Calculated properties

According to r2SCAN+rVV10, monoclinic intermetallic MgAu4Bi5 (space group C2/m) has a principal component of the electric field gradient at the magnesium site of 1.16 ×10²¹ V/m², an electric field gradient asymmetry η at the magnesium nucleus of 0.64, a Mg quadrupolar coupling magnitude of 5.56 MHz and a maximum magnesium nuclear quadrupole resonance (NQR) frequency of 1.56 MHz. According to DFT (r2SCAN), orthorhombic nickel silicide (Ni5Si) (space group Amm2) has a principal component of the electric field gradient at the silicon site of 2.22 ×10²¹ V/m² and an electric field gradient asymmetry η at the silicon nucleus of 0.56. At the DFT (r2SCAN) level, tetragonal strontium nickel arsenide (SrNiAs) (space group I41md) shows a principal component of the electric field gradient at the strontium site of -1.32 ×10²¹ V/m², an electric field gradient asymmetry η at the strontium nucleus of 0.18, a Sr quadrupolar coupling magnitude of 9.72 MHz, a maximum strontium nuclear quadrupole resonance (NQR) frequency of 1.62 MHz, a principal component of the electric field gradient at the nickel site of 2.32 ×10²¹ V/m² and an electric field gradient asymmetry η at the nickel nucleus of 0.16. At the DFT (r2SCAN) level, elpasolite Cs2NaEuF6 shows a principal component of the electric field gradient at the cesium site of -0.157 ×10²¹ V/m², an electric field gradient asymmetry η at the cesium nucleus of 0.00, a Cs quadrupolar coupling magnitude of 0.013 MHz, a maximum cesium nuclear quadrupole resonance (NQR) frequency of 0.003 MHz, a principal component of the electric field gradient at the sodium site of -0.039 ×10²¹ V/m² and an electric field gradient asymmetry η at the sodium nucleus of 0.00.